V6Rh5Pd (Pm) by DFT (r2SCAN) => EFG V_zz (Pd) -0.93 ×10²¹ V/m², asymmetry parameter of the electric field gradient at Pd 0.73, Pd quadrupolar coupling constant C_Q (absolute value) 14.9 MHz, highest pure quadrupole resonance frequency of palladium 4.12 MHz
KTlHgSe2 (Pccm) by r2SCAN+rVV10 => EFG V_zz (Se) 32.2 ×10²¹ V/m², asymmetry parameter of the electric field gradient at Se 0.04
K3SrPu2O9 (Cm) by r2SCAN+U => EFG V_zz (Sr) -2.79 ×10²¹ V/m², asymmetry parameter of the electric field gradient at Sr 0.00, Sr quadrupolar coupling constant C_Q (absolute value) 20.6 MHz, highest pure quadrupole resonance frequency of strontium 3.43 MHz
C16H14Cl2Mo2N6O5 (P-1) by r2SCAN+rVV10 => EFG V_zz (Mo) -10.3 ×10²¹ V/m², asymmetry parameter of the electric field gradient at Mo 0.82, Mo quadrupolar coupling constant C_Q (absolute value) 5.50 MHz, highest pure quadrupole resonance frequency of molybdenum 1.50 MHz, EFG V_zz (Cl) 14.2 ×10²¹ V/m², asymmetry parameter of the electric field gradient at Cl 0.18